PBEsol predicts that MgZrSi$_2$O$_7$ [No. 5] has a volume of 11.5 Å³/atom.

PET-OMat-S (machine-learned potential) gives LiAl$_2$ [No. 225] a volume of 17.6 Å³/atom.

r²SCAN gives NaAg2VS3Se [Cm] a volume of 31.2 Å³/atom.

PET-MAD-S 1.6 (machine-learned potential) gives La3Cu2Ga4 [C2/m] a volume of 22.7 Å³/atom.